DFT results

BaMn2V2O8 (space group R-3)
functional: PBE+U
unit-cell parameter a: 5.258 Å
cell parameter along the c axis: 22.76 Å

CuGeSb2S5 (space group P3m1), +0.5% biaxial strain in the (0001) plane
functional: rev-vdW-DF2
unit-cell parameter a: 3.814 Å
cell parameter along the c axis: 14.85 Å
volumetric mass density: 4.792 g cm⁻³
average nearest-neighbor distance: 2.619 Å
smallest first-neighbour distance of sulfur: 2.506 Å
longest S–neighbour distance in the first coordination sphere: 2.879 Å

MnNiF4 (space group Cmmm), -1.6% uniaxial strain along [100]
functional: PBEsol
unit-cell parameter a: 6.590 Å
unit-cell edge length b: 6.738 Å
cell parameter along the c axis: 3.182 Å
volumetric mass density: 4.457 g cm⁻³
average nearest-neighbor distance: 2.015 Å
smallest first-neighbour distance of nickel: 1.999 Å

SrNbO3 (space group P4/mbm)
functional: LDA
unit-cell parameter a: 5.605 Å
cell parameter along the c axis: 4.010 Å
volumetric mass density: 6.023 g cm⁻³
average nearest-neighbor distance: 2.128 Å
smallest first-neighbour distance of niobium: 2.002 Å
longest Nb–neighbour distance in the first coordination sphere: 2.005 Å